Relaxed structures from a DFT study of one Sr atom on free-standing monolayer 1T-ZrS2 with two S vacancies, one in each face and as close as they can be

They can include metastable forms and reference structures, such as a clean host or a free molecule. Learned potentials proposed many of the starting structures, and made any amorphous part.

A slab (S30SrZr16), relaxed in r2SCAN+rVV10:
47
Lattice="14.7135 0 0 -7.3568 12.7423 0 0 0 17" pbc="T T F"
S 0.834 2.663 6.362
S 4.803 2.769 6.38
S -4.641 12.133 6.381
S 2.796 5.847 6.517
S -0.909 12.249 6.544
S 11.879 2.697 6.589
S -1.003 5.835 6.57
S -2.808 8.969 6.577
S 0.893 9.02 6.599
S 8.277 8.95 6.591
S 8.328 2.691 6.67
S 10.093 5.825 6.669
S 6.51 5.874 6.654
S 4.601 9.08 6.687
S 2.798 12.191 6.694
Zr 2.89 1.671 7.397
Zr -0.975 1.834 7.889
Zr 0.906 4.849 7.905
Zr -6.259 10.977 7.913
Zr -2.714 11.109 7.932
Zr 6.497 1.635 8.047
Zr 4.668 4.822 8.015
Zr -0.95 7.949 8.036
Zr 2.699 7.891 8.007
Zr 0.82 11.14 8.022
Zr 10.105 1.602 8.131
Zr 11.899 4.832 8.127
Zr 10.139 7.886 8.127
Zr 6.44 7.952 8.124
Zr 8.298 4.792 8.214
Zr 4.319 10.989 8.284
S 4.364 0.596 9.3
S 2.714 3.53 9.275
S 12.186 0.505 9.361
S 6.523 10.292 9.37
S 8.23 0.519 9.529
S -0.769 3.615 9.518
S 6.367 3.689 9.543
S 0.895 6.838 9.468
S 4.561 6.873 9.512
S -0.99 10.096 9.482
S -4.614 10.239 9.522
S 10.15 3.693 9.63
S -2.721 6.922 9.586
S 8.27 6.943 9.626
S 2.616 10.004 9.639
Sr 1.819 1.179 10.638

A slab (S30SrZr16), relaxed in r2SCAN+rVV10:
47
Lattice="14.7135 0 0 -7.3568 12.7423 0 0 0 17" pbc="T T F"
S 0.933 2.682 6.408
S 11.825 2.701 6.448
S 8.25 8.894 6.448
S -4.57 12.212 6.411
S 4.716 2.724 6.482
S -0.945 5.849 6.533
S 2.821 5.852 6.541
S -2.766 9.002 6.533
S -0.88 12.261 6.541
S 8.268 2.683 6.644
S 6.456 5.823 6.646
S 10.063 5.812 6.563
S 0.937 9.037 6.567
S 4.615 9.114 6.683
S 2.841 12.184 6.684
Zr 2.891 1.672 7.697
Zr -0.995 1.928 7.74
Zr -6.188 10.919 7.742
Zr 0.943 4.85 7.935
Zr -2.689 11.138 7.937
Zr 10.073 1.635 8.044
Zr 11.901 4.859 8.008
Zr 2.714 7.907 8.016
Zr 6.45 7.91 8.045
Zr 10.156 7.881 8.008
Zr -0.939 7.955 7.992
Zr 0.845 11.143 8.015
Zr 6.476 1.604 8.098
Zr 4.624 4.811 8.097
Zr 8.296 4.792 8.159
Zr 4.343 11.004 8.287
S 12.191 0.571 9.344
S 6.588 10.276 9.346
S 4.46 0.552 9.365
S -0.839 3.642 9.433
S 2.705 3.591 9.364
S -4.624 10.198 9.434
S 8.281 0.528 9.531
S 10.169 3.715 9.537
S -2.722 6.926 9.513
S 0.896 6.871 9.457
S 4.596 6.911 9.533
S 8.3 6.952 9.538
S -0.961 10.087 9.455
S 6.43 3.715 9.558
S 2.653 10.031 9.65
Sr 14.707 0 10.592

A slab (S30SrZr16), relaxed in r2SCAN+rVV10:
47
Lattice="14.7135 0 0 -7.3568 12.7423 0 0 0 17" pbc="T T F"
S -4.196 12.061 6.353
S 4.909 2.844 6.647
S -2.689 8.839 6.883
S 8.202 8.971 6.87
S -0.713 12.21 6.892
S 6.467 5.77 6.958
S 8.385 2.739 7.058
S 10.147 5.766 7.117
S 0.979 9.011 7.138
S -0.886 5.689 7.233
S 2.652 5.832 7.164
S 11.925 2.574 7.294
S 2.846 12.248 7.349
S 4.689 9.334 7.463
S 0.737 1.113 7.65
Zr 3.235 1.457 7.68
Zr -6.069 11.197 7.769
Zr -2.588 11.04 8.171
Zr 6.452 7.724 8.331
Zr 6.535 1.61 8.364
Zr -4.6 8.003 8.416
Zr 4.615 4.701 8.452
Zr -0.962 7.994 8.507
Zr 8.291 4.745 8.604
Zr 2.774 7.989 8.603
Zr 0.799 11.141 8.596
Zr 11.854 4.844 8.688
Zr 9.905 1.658 8.775
Zr 0.916 4.975 8.764
Zr 13.334 1.555 8.947
Zr 4.229 11.232 9.069
S 2.703 3.269 9.54
S 6.757 11.701 9.478
S 4.522 0.483 9.603
S -4.697 10.38 9.653
S 6.366 3.661 9.936
S 4.679 6.823 9.916
S 8.23 7.045 9.918
S -2.803 7.002 10.003
S -1.036 10.079 9.955
S 8.077 0.497 10.076
S 0.912 6.944 10.127
S -0.832 3.571 10.165
S 10.028 3.838 10.18
S 2.574 9.984 10.283
S 11.586 0.638 10.467
Sr 1.859 0.44 10.648

A slab (S30SrZr16), relaxed in r2SCAN+rVV10:
47
Lattice="14.7135 0 0 -7.3568 12.7423 0 0 0 17" pbc="T T F"
S -4.335 12.106 6.307
S 4.798 2.816 6.53
S 8.276 8.838 6.526
S -2.655 8.933 6.653
S -0.748 12.237 6.654
S 8.372 2.749 6.816
S 10.12 5.777 6.815
S 6.423 5.892 6.816
S 2.62 5.855 6.931
S 0.949 9.054 6.858
S 4.555 9.206 6.929
S -0.868 5.764 7.021
S 2.891 12.274 7.019
S 12.034 2.654 7.078
Zr 3.162 1.458 7.721
Zr -6.081 10.933 7.716
Zr -2.649 11.132 8.002
S 0.634 0.74 8.097
Zr 6.463 1.626 8.162
Zr 4.613 4.795 8.227
Zr -4.575 7.994 8.16
Zr 6.468 8.007 8.225
Zr 8.248 4.84 8.327
Zr 2.785 7.995 8.288
Zr -0.978 8.073 8.263
Zr 0.837 11.213 8.262
Zr 9.914 1.68 8.443
Zr 11.817 4.978 8.442
Zr 0.892 5.089 8.616
Zr 4.354 11.087 8.614
Zr 13.343 1.899 8.912
S 2.627 3.377 9.368
S 6.703 10.438 9.364
S 4.548 0.52 9.567
S -4.575 10.208 9.564
S 6.367 3.73 9.7
S 4.654 6.915 9.715
S 8.269 7.025 9.699
S -0.966 10.161 9.686
S 8.162 0.533 9.798
S -2.78 7.068 9.797
S 10.017 3.819 9.876
S 0.929 7.081 9.915
S 2.649 10.058 9.915
S 11.8 0.513 10.102
S -0.943 3.927 10.101
Sr -5.343 12.689 10.693

A slab (S30SrZr16), relaxed in r2SCAN+rVV10:
47
Lattice="14.7135 0 0 -7.3568 12.7423 0 0 0 17" pbc="T T F"
S 1.352 2.933 6.393
S 11.57 2.781 6.554
S -0.939 5.929 6.707
S 2.973 5.947 6.743
S 4.853 2.721 6.791
S 6.549 5.913 6.934
S 10.073 5.915 6.913
S 0.966 9.039 6.924
S 8.235 2.617 6.95
S 2.907 12.068 7.021
S -2.827 9.106 7.099
S 4.738 9.11 7.092
S -0.956 12.141 7.059
S 8.356 9.012 7.228
Sr 13.877 1.394 7.321
S -5.781 12.513 7.642
Zr 2.957 1.902 8.022
Zr 0.983 4.82 7.976
Zr 11.985 4.635 8.194
Zr 10.213 1.659 8.346
Zr 4.749 4.847 8.332
Zr -0.856 7.86 8.271
Zr 2.761 7.868 8.285
Zr 8.337 4.721 8.42
Zr 0.964 11.203 8.354
Zr 6.545 1.628 8.486
Zr 10.244 7.7 8.575
Zr 6.469 7.803 8.592
Zr 4.4 10.926 8.739
Zr -2.526 11.004 8.693
Zr 8.425 10.602 8.989
S -0.681 3.567 9.431
S 2.748 3.724 9.601
S 12.215 0.465 9.712
S 4.416 0.575 9.652
S 0.959 6.803 9.695
S -2.584 6.7 9.84
S 8.372 0.536 9.869
S 6.422 3.709 9.899
S 10.094 3.768 9.887
S 4.525 6.846 9.883
S -0.767 9.987 9.944
S 8.323 6.836 10.011
S 2.624 9.971 9.991
S 6.362 10.024 10.135
S -4.359 9.906 10.213
Zr 12.132 2.708 10.607

A slab (S30SrZr16), relaxed in r2SCAN+rVV10:
47
Lattice="14.7135 0 0 -7.3568 12.7423 0 0 0 17" pbc="T T F"
Sr 14.204 0.612 6.489
S 8.057 2.807 6.948
S 1.066 2.854 6.864
S -0.899 5.936 6.936
S 4.69 2.742 6.969
S 2.853 5.936 7.113
S 10.015 5.924 7.121
S 0.986 9.037 7.072
S -2.896 9.104 7.092
S -0.994 12.218 7.06
S 12.117 2.548 7.189
S 6.45 5.886 7.251
S 3.087 12.066 7.26
S 4.74 9.061 7.418
S 8.126 9.108 7.44
S -5.165 12.235 7.459
Zr 9.845 1.61 8.074
Zr 2.882 1.84 8.254
Zr -2.707 4.935 8.41
Zr 0.914 4.853 8.419
Zr -0.961 8.041 8.423
Zr 0.828 11.151 8.473
Zr 6.379 1.603 8.584
Zr 8.331 4.711 8.645
Zr -4.548 7.906 8.639
Zr 2.689 7.891 8.645
Zr -2.783 11.187 8.577
Zr 4.654 4.825 8.658
Zr 6.478 7.733 8.953
Zr 4.525 10.839 9.003
Zr 8.23 10.802 9.14
S 13.721 0.004 9.262
Zr 12.428 2.156 9.65
S 8.406 0.57 9.84
S 4.459 0.622 9.92
S 10.271 3.492 9.856
S 2.671 3.65 9.918
S -0.861 4.038 10.042
S -2.699 6.923 10.013
S 0.827 6.945 9.971
S -0.939 10.131 9.956
S 6.444 3.65 10.074
S 4.463 6.786 10.209
S 8.423 6.776 10.207
S 2.595 10.073 10.203
S -4.493 10.063 10.261
S 6.331 9.795 10.511

A slab (S30SrZr16), relaxed in r2SCAN+rVV10:
47
Lattice="14.7135 0 0 -7.3568 12.7423 0 0 0 17" pbc="T T F"
S 0.909 2.671 6.346
S 4.778 2.744 6.453
S 11.823 2.709 6.499
S -0.973 5.847 6.537
S 2.831 5.856 6.516
S -4.648 12.139 6.454
S 10.074 5.826 6.63
S -2.795 8.982 6.589
S 0.919 9.025 6.604
S 8.273 8.968 6.617
S -0.905 12.248 6.573
S 8.299 2.669 6.685
S 6.511 5.873 6.67
S 4.623 9.084 6.706
S 2.819 12.173 6.699
Zr 2.895 1.645 7.539
Zr -0.988 1.84 7.73
Zr 0.93 4.847 7.878
Zr 4.671 4.812 8.039
Zr -0.935 7.94 8.015
Zr 2.715 7.886 8.022
Zr -6.251 10.956 7.975
Zr -2.705 11.126 7.978
Zr 0.837 11.137 8.034
Zr 6.481 1.618 8.112
Zr 10.112 1.603 8.103
Zr 11.91 4.809 8.059
Zr 10.163 7.861 8.11
Zr 8.303 4.779 8.204
Zr 6.442 7.934 8.152
Zr 4.348 10.991 8.302
S 12.24 0.533 9.316
S 2.718 3.577 9.34
S 4.379 0.574 9.354
S 6.528 10.271 9.423
S 8.267 0.511 9.541
S -0.802 3.612 9.46
S 0.901 6.827 9.462
S 4.562 6.879 9.536
S -0.966 10.079 9.488
S -4.591 10.166 9.529
S 6.389 3.697 9.575
S 10.182 3.684 9.596
S -2.707 6.897 9.55
S 8.29 6.92 9.62
S 2.634 10.008 9.648
Sr 1.067 1.719 10.654

A slab (S30SrZr16), relaxed in r2SCAN+rVV10:
47
Lattice="14.7135 0 0 -7.3568 12.7423 0 0 0 17" pbc="T T F"
S 1.054 2.884 6.328
S 11.696 2.808 6.584
S 4.78 2.781 6.692
S 8.104 2.747 6.82
S -1 5.976 6.75
S 2.834 5.951 6.81
S 9.974 5.907 6.9
S -2.871 9.036 6.938
S -0.947 12.22 6.938
S 6.447 5.859 6.961
S 8.147 8.938 7.029
S 0.949 9.09 6.954
S -4.907 12.136 6.974
S 4.645 9.034 7.094
S 3.061 12.219 7.249
Zr -0.906 2.136 7.522
Zr 2.877 1.747 7.738
Zr 9.843 1.78 8.117
Zr 0.919 4.958 8.098
Zr 11.869 4.875 8.222
Zr 4.584 4.81 8.339
Zr -0.953 7.985 8.318
Zr -2.765 11.145 8.328
Zr 6.346 1.639 8.425
Zr 0.874 11.159 8.413
Zr 8.195 4.837 8.47
Zr 2.687 7.888 8.454
Zr 10.126 7.868 8.471
Zr 8.282 10.801 8.505
Zr 6.382 7.775 8.604
Zr 4.553 10.8 8.716
S 6.483 12.713 8.693
S -0.904 3.582 9.526
S 4.277 0.644 9.628
S 2.614 3.603 9.567
S 10.179 3.629 9.739
S 8.284 0.629 9.763
S 0.81 6.828 9.796
S -2.71 6.87 9.83
S -0.984 10.134 9.819
S 6.346 3.708 9.874
S -4.604 10.124 9.936
S 4.47 6.801 9.96
S 8.32 6.815 10.003
S 2.653 10.047 10.02
S 6.473 9.893 10.117
Sr 0.88 1.68 10.672

A slab (S30SrZr16), relaxed in r2SCAN+rVV10:
47
Lattice="14.7135 0 0 -7.3568 12.7423 0 0 0 17" pbc="T T F"
S 0.989 3.075 6.355
S 4.924 2.829 6.649
S 11.872 2.615 6.873
S -1.045 5.989 6.885
S 2.864 6.016 6.896
S 8.236 2.714 6.963
S 6.567 5.887 7.062
S 10.069 5.901 7.12
S 0.94 9.081 7.14
S -2.869 9.127 7.233
S -0.976 12.12 7.166
S 8.194 9.036 7.294
S 4.674 9.077 7.352
S 3.074 12.135 7.467
S 1.337 0.084 7.653
Zr 2.885 2.075 7.675
Zr -0.695 1.884 7.771
Zr 0.913 4.98 8.175
Zr 9.919 1.723 8.338
Zr -2.724 4.757 8.421
Zr 4.664 4.851 8.372
Zr 6.385 1.643 8.453
Zr -0.913 7.91 8.51
Zr 8.258 4.806 8.609
Zr 2.693 7.861 8.601
Zr 0.952 11.144 8.606
Zr 10.125 7.842 8.689
Zr 6.392 7.746 8.776
Zr -2.588 11.044 8.764
Zr 8.013 10.768 8.944
Zr 4.486 10.783 9.072
S 4.186 0.705 9.538
S 6.159 12.738 9.479
S 2.679 3.668 9.605
S -0.711 3.479 9.654
S 8.249 0.636 9.919
S 10.22 3.603 9.925
S 6.357 3.678 9.94
S -2.692 6.813 10.006
S 0.855 6.802 9.959
S 4.472 6.743 10.081
S -0.886 10.057 10.128
S 8.342 6.765 10.183
S -4.681 10.238 10.164
S 2.579 9.975 10.288
S 6.349 9.712 10.469
Sr 1.327 1.368 10.645

A slab (S30SrZr16), relaxed in r2SCAN+rVV10:
47
Lattice="14.7135 0 0 -7.3568 12.7423 0 0 0 17" pbc="T T F"
S 0.981 2.785 6.284
S 11.711 2.837 6.448
S 4.868 2.84 6.526
S -1.016 6.004 6.618
S 8.167 2.796 6.733
S 2.861 5.976 6.678
S -2.894 9.098 6.849
S 0.949 9.09 6.817
S 9.96 6.007 6.862
S -0.936 12.234 6.853
S 6.416 5.982 6.994
S -4.796 12.175 6.991
S 4.69 9.048 7.143
S 3.013 12.155 7.145
Zr 2.978 1.8 7.532
Zr -1.004 2.113 7.542
Zr 0.93 4.956 7.942
Zr 9.899 1.767 8.023
Zr -2.849 4.983 8.072
Zr -0.924 8.062 8.179
S 8.124 9.504 8.189
Zr 6.404 1.668 8.301
Zr 4.56 4.842 8.259
Zr -2.759 11.204 8.285
Zr 0.909 11.185 8.272
Zr 8.19 4.898 8.388
Zr 2.664 7.886 8.353
Zr -4.548 8.025 8.446
Zr 6.29 7.836 8.776
Zr 4.5 10.806 8.793
S 13.265 0.185 8.918
S 2.566 3.546 9.331
S -0.925 3.684 9.334
S 4.331 0.734 9.52
S 8.303 0.644 9.647
S 10.212 3.651 9.591
S 0.761 6.831 9.641
Sr -6.089 12.193 9.557
S -2.69 6.859 9.728
S -0.906 10.132 9.706
S 6.333 3.728 9.764
S 4.336 6.715 9.956
S 2.533 10.011 9.962
S 8.343 6.73 10.057
S -4.17 10.073 10.263
S 6.025 9.853 10.612
Zr 8.342 9.037 10.716

A slab (S30SrZr16), relaxed in r2SCAN+rVV10:
47
Lattice="14.7135 0 0 -7.3568 12.7423 0 0 0 17" pbc="T T F"
Sr 7.553 11.933 6.522
S -4.407 12.242 6.745
S 4.775 2.789 6.762
S -2.749 9.036 6.813
S 0.974 9.068 6.818
S -0.924 5.761 6.892
S 2.742 5.819 6.877
S -0.823 12.308 6.865
S 10.064 5.866 7.039
S 11.911 2.651 7.082
S 8.35 2.774 7.059
S 6.463 5.962 7.102
S 0.7 2.142 7.217
S 4.656 9.298 7.166
S 2.94 12.273 7.195
S 8.199 9.405 7.735
Zr 3.094 1.65 8.025
Zr -0.862 7.979 8.192
Zr 2.736 7.905 8.313
Zr -2.687 11.164 8.27
Zr 0.872 11.18 8.288
Zr 6.537 1.679 8.415
Zr 0.928 4.801 8.379
Zr -2.812 4.944 8.436
Zr 4.616 4.854 8.417
Zr -4.391 8.019 8.454
Zr 10 1.688 8.628
Zr 8.263 4.921 8.59
Zr 13.444 1.893 8.741
Zr 6.219 7.969 8.677
Zr 4.322 11.075 8.973
S 4.542 0.583 9.705
S 2.736 3.579 9.667
S -0.843 10.064 9.706
S 0.896 6.888 9.752
S 8.206 0.509 9.926
S 6.386 3.748 9.914
S -2.61 6.969 9.894
S 10.141 3.83 9.986
S -0.898 3.909 9.993
S 4.4 6.834 10.001
S 2.487 9.952 9.998
S 11.917 0.578 10.15
S 8.329 7.009 10.068
S -4.063 10.097 10.096
Zr 8.34 9.451 10.256
S 5.978 9.975 10.478

A slab (S30SrZr16), relaxed in r2SCAN+rVV10:
47
Lattice="14.7135 0 0 -7.3568 12.7423 0 0 0 17" pbc="T T F"
S 8.382 8.716 6.341
S -4.499 12.244 6.415
S 1.118 2.674 6.475
S 4.872 2.776 6.495
S 11.687 2.64 6.596
S 10.13 5.726 6.605
S -0.906 5.775 6.626
S 6.456 5.752 6.556
S -2.696 8.939 6.621
S 8.251 2.619 6.728
S 2.833 5.865 6.652
S 0.955 9.02 6.725
S -0.811 12.238 6.67
S 4.6 9.196 6.875
S 2.778 12.192 6.859
Zr 3.095 1.74 7.648
Zr -5.929 10.7 7.599
Sr 13.804 1.252 7.783
Zr 6.491 7.773 7.841
Zr 0.957 4.717 7.983
Zr -2.574 11.087 8.04
Zr 11.988 4.594 8.123
Zr -4.428 7.685 8.054
Zr -0.868 7.845 8.075
Zr 2.725 7.903 8.134
Zr 6.572 1.575 8.221
Zr 8.344 4.699 8.15
Zr 4.656 4.801 8.175
Zr 10.124 1.667 8.302
Zr 0.825 11.122 8.254
Zr 4.208 11.127 8.489
S 6.759 11.226 8.736
S 4.462 0.52 9.388
S 2.829 3.546 9.398
S -4.568 9.987 9.406
S 4.74 6.932 9.507
S 8.23 7.018 9.458
S -0.758 3.61 9.574
S 6.433 3.715 9.623
S -2.705 6.798 9.585
S 0.948 6.783 9.556
S -0.98 9.961 9.609
S 8.199 0.505 9.744
S 9.998 3.856 9.751
S 2.609 9.928 9.825
S 11.781 0.487 9.941
Zr 11.947 2.791 10.659

A slab (S30SrZr16), relaxed in r2SCAN+rVV10:
47
Lattice="14.7135 0 0 -7.3568 12.7423 0 0 0 17" pbc="T T F"
S -4.468 12.204 6.287
S 8.301 8.725 6.444
S 4.881 2.796 6.525
S -2.678 8.865 6.618
S 6.493 5.676 6.729
S -0.765 12.232 6.677
S 0.975 9.019 6.816
S 10.172 5.624 6.862
S -0.938 5.687 6.852
S 2.756 5.814 6.853
S 0.774 2.501 6.996
S 8.377 2.566 6.991
S 4.661 9.273 7.14
S 2.811 12.281 7.139
Zr 3.035 1.684 7.535
Zr -6.044 10.818 7.539
Zr -2.614 11.072 7.945
Zr 6.469 7.691 8.019
Zr -4.478 7.784 8.074
S 12.282 2.286 8.189
Zr -0.851 7.912 8.178
Zr 6.462 1.53 8.256
Zr 4.637 4.715 8.299
Zr 0.953 4.751 8.286
Zr 2.77 7.936 8.271
Zr 8.325 4.644 8.385
Zr 0.791 11.107 8.35
Zr -2.696 4.792 8.45
Zr 9.92 1.529 8.773
Zr 4.239 11.236 8.787
S 6.78 11.398 8.916
S 4.342 0.453 9.332
S -4.645 10.101 9.332
S 2.791 3.389 9.522
Sr 0.152 1.373 9.567
S 4.697 6.872 9.644
S 8.254 7.018 9.589
S -1.072 9.988 9.642
S 0.952 6.893 9.706
S -2.775 6.987 9.73
S 6.384 3.622 9.763
S 7.972 0.398 9.953
S 2.569 9.932 9.958
S 9.986 3.861 10.057
S -0.732 4.096 10.267
S 11.532 0.291 10.608
Zr 11.983 2.705 10.713

A slab (S30SrZr16), relaxed in r2SCAN+rVV10:
47
Lattice="14.7135 0 0 -7.3568 12.7423 0 0 0 17" pbc="T T F"
Sr 14.127 0.555 6.517
S 4.815 2.743 6.733
S 1.049 2.79 6.737
S -0.904 5.837 6.809
S 0.975 9.061 6.808
S 2.894 5.878 6.853
S -2.815 9.067 6.871
S -0.926 12.214 6.86
S 10.12 5.792 7.019
S 8.397 2.625 7.087
S 6.584 5.858 7.057
S 8.244 9.011 7.072
S 4.745 9.153 7.19
S 3.022 12.138 7.166
S -5.097 12.265 7.191
S 12.252 2.386 7.734
Zr 3 1.828 7.999
Zr -0.881 7.987 8.189
Zr 0.972 4.812 8.255
Zr 2.751 7.915 8.268
Zr 0.846 11.148 8.322
Zr 6.524 1.565 8.394
Zr 4.722 4.818 8.394
Zr -2.612 4.916 8.447
Zr -4.472 7.845 8.412
Zr -2.753 11.155 8.363
Zr 8.416 4.704 8.574
Zr 6.468 7.833 8.617
Zr 10.013 1.405 8.664
Zr 8.375 10.716 8.733
Zr 4.392 10.951 8.964
S 4.491 0.589 9.671
S 2.801 3.643 9.673
S 0.943 6.966 9.698
S -0.939 10.056 9.726
S 6.449 3.659 9.877
S 4.556 6.826 9.909
S -2.624 6.988 9.881
S 8.11 0.392 9.99
S 8.399 6.872 9.974
S 2.511 9.905 9.991
S -4.411 10.009 9.983
S 10.243 3.708 10.052
S -0.63 4.148 10.08
S 6.468 10.041 10.132
Zr 12.357 2.485 10.257
S 11.608 0.184 10.483

A slab (S30Zr16), relaxed in r2SCAN+rVV10:
46
Lattice="14.7135 0 0 -7.3568 12.7423 0 0 0 17" pbc="T T F"
S -4.387 12.136 6.708
S 4.663 2.735 6.808
S -2.699 8.955 6.848
S 8.278 8.995 6.804
S -0.789 12.263 6.848
S 8.368 2.739 7.008
S 10.127 5.786 7.008
S 6.425 5.891 6.997
S 0.93 9.065 6.971
S 2.624 5.848 7.079
S 4.563 9.206 7.078
S -0.875 5.753 7.164
S 2.897 12.285 7.162
S 12.078 2.628 7.317
S 0.559 0.784 8.209
Zr 3.087 1.485 8.178
Zr -6.142 10.984 8.172
Zr -2.623 11.117 8.229
Zr 6.534 1.635 8.367
Zr 4.608 4.809 8.419
Zr -4.548 7.928 8.365
Zr -0.947 8.047 8.399
Zr 2.786 7.994 8.389
Zr 6.454 8.005 8.417
Zr 0.875 11.199 8.399
Zr 8.261 4.833 8.495
Zr 9.987 1.669 8.637
Zr 11.863 4.92 8.636
Zr 0.888 5.087 8.784
Zr 4.354 11.091 8.782
Zr 13.36 1.889 9.204
S 6.613 10.359 9.647
S 2.651 3.495 9.651
S 4.603 0.49 9.757
S -0.906 10.126 9.838
S -4.523 10.176 9.753
S 6.386 3.726 9.875
S 4.629 6.93 9.875
S 8.282 7.01 9.874
S 8.176 0.522 9.964
S -2.762 7.062 9.963
S 0.939 7.1 10.048
S 2.637 10.04 10.048
S 10.026 3.814 10.058
S 11.753 0.468 10.292
S -0.927 3.991 10.292
